W2Ga3 [P4/m]
functional: DFT (PBE)
E_form: 0.27 eV/atom

HfTi7Si8 [Pm], -2.4% uniaxial strain along [100], other dimensions held
functional: DFT (PBE)
DOS within ~0.4 eV of EF: 0.391 states/eV per atom
energy relative to the unstrained structure: 8.522 meV/atom
uniaxial stress σ (positive in tension): -7.687 GPa

MnGeS3 [R3]
functional: DFT (PBE)
remark: not the ground state
calculated density: 4.183 g/cm³
average distance from each atom to its closest neighbor: 2.354 Å
lattice parameter along the a axis: 6.142 Å
c-axis lattice parameter: 16.31 Å
mean bond length between the S site and its 4 nearest neighbours: 2.447 Å

SrCr2As2 [I4/mmm], +2.4% uniaxial strain along [001]
functional: DFT (PBE)
magnetic moment: 0.00 μ_B/atom